Simulation summary

formula & symmetry & case & theory & remark & γ$_{surf}$ [J m-2] \\
\hline
Cd3HgZnS5 & R3m & (11-20) surface, 6.1 Å film & DFT-HSE06 & - & 0.4 \\
LaScO3 & P-6m2 & (11-20) surface, 11.9 Å film & DFT-HSE06 & - & 1.7 \\
Al2B2P3Sb & R3m & (11-20) surface, 7.3 Å film & PET-OMat-S (machine-learned potential) & - & 0.8 \\
WSi (100) & P4/nmm, tetragonal & 11.0 Å film & DFT (LDA) & doubtful: it includes the strain energy of another functional's geometry & 3.4 \\
GaAl3BAs5 & Imm2 & (100) surface, 5.8 Å film & PET-MAD-S 1.6 (machine-learned potential) & - & 0.9 \\
half-Heusler ScNiBi & F-43m & (110) surface, 10.9 Å film & MACE-MPA-0 (machine-learned potential) & - & 1.1 \\
U$_2$Fe$_2$Sn (100) & P4/mbm, tetragonal & 10.8 Å film & DFT-HSE06 & doubtful: it includes the strain energy of another functional's geometry & 1.7 \\
Pt$_7$Au$_2$ (0001) & P-31m, trigonal & 13.7 Å film & DFT-HSE06 & doubtful: it includes the strain energy of another functional's geometry & 1.5 \\